[hybrid DFT (HSE06)] O vacancy with added NH near the interface of amorphous HfO₂ on amorphous In₂O₃, in the amorphous In₂O₃, 2.4 Å away from interface 1 (remark: one site in one model; the glass itself may hold the carrier; the passivant doesn't stay bonded at the defect; the defect moves or rebonds away from this site; includes a wider rearrangement of the stack; this method missed its lab check): ε(+6/+5) − E_VBM, a-In₂O₃ = 1.08 eV, ε(+5/+3) − E_VBM, a-In₂O₃ = 1.52 eV